compound	symmetry	theory	min. optical phonon freq. at Γ (imag. as negative) [cm^-1]
CaPtPdIn	F-43m, #216	PBEsol	75.15
ordered Cd<sub>0.8</sub>Zn<sub>0.2</sub>S<sub>0.6</sub>Se<sub>0.4</sub>	Cm, #8	PBEsol	37.85